{"compound": "PaAs", "space_group": "Fm-3m", "method": "DFT-r2SCAN", "shear modulus G [GPa]": 64, "elastic modulus [GPa]": 163}
{"compound": "In2Ga3O7", "space_group": "C2/m", "method": "DFT-r2SCAN", "shear modulus G [GPa]": 66, "elastic modulus [GPa]": 175}
{"compound": "magnesium metasilicate ilmenite", "method": "DFT-r2SCAN", "shear modulus G [GPa]": 134, "elastic modulus [GPa]": 333, "lab value": "shear modulus = 132 GPa (ilmenite structure, 298 K, isotropic average); MgSiO3 (phase not stated): Young's modulus = 90 GPa (ceramic)"}
{"compound": "zircon-type ScPO4", "space_group": "I41/amd", "method": "r2SCAN+rVV10", "shear modulus G [GPa]": 91, "elastic modulus [GPa]": 233}
{"compound": "Zr2Se5S", "space_group": "Pm", "method": "r2SCAN+rVV10", "shear modulus G [GPa]": 23, "elastic modulus [GPa]": 58}
{"compound": "GaSi2Se", "space_group": "P3m1", "method": "r2SCAN+rVV10", "shear modulus G [GPa]": 29, "elastic modulus [GPa]": 71}
{"compound": "ordered Mg0.5Hg0.5In", "space_group": "P4/mmm", "method": "r2SCAN+rVV10", "shear modulus G [GPa]": 5, "elastic modulus [GPa]": 13}
{"compound": "TiOS", "space_group": "P213", "method": "r2SCAN+U", "shear modulus G [GPa]": 66, "elastic modulus [GPa]": 173}
{"compound": "ZrTc4Ge3", "space_group": "Im-3m", "method": "DFT-r2SCAN", "shear modulus G [GPa]": 89, "elastic modulus [GPa]": 235}
{"compound": "Cu3Ga3Al", "space_group": "P-3m1", "method": "DFT-PBEsol", "shear modulus G [GPa]": 37, "elastic modulus [GPa]": 99}
{"compound": "DySi3O", "space_group": "P-3m1", "method": "r2SCAN+rVV10", "shear modulus G [GPa]": 70, "elastic modulus [GPa]": 174}
{"compound": "Cs2W6Br3Cl11", "space_group": "P31c", "method": "DFT-r2SCAN", "shear modulus G [GPa]": 5, "elastic modulus [GPa]": 12}
{"compound": "BeB2CN4", "space_group": "I-4", "method": "DFT-r2SCAN", "shear modulus G [GPa]": 359, "elastic modulus [GPa]": 811}
{"compound": "W7GeSi4", "space_group": "P4/nmm", "method": "DFT-r2SCAN", "shear modulus G [GPa]": 161, "elastic modulus [GPa]": 400}
{"compound": "Ba3V2Se8", "space_group": "I-43d", "method": "DFT-r2SCAN", "shear modulus G [GPa]": 11, "elastic modulus [GPa]": 27}
{"compound": "Fe5CoB2", "space_group": "Pmmn", "method": "DFT-r2SCAN", "shear modulus G [GPa]": 126, "elastic modulus [GPa]": 314}